Calculated properties

compound & symmetry & system & functional & net Bader charge on P in the ground state [e] \\
\hline
alpha-quartz GeO2 & P3121 & P on Ge's site next to a vacancy of Ge, charge -1, atom: P with 4 O at 1.47 to 1.60 Å, part of the defect & r2SCAN meta-GGA & 3.75 \\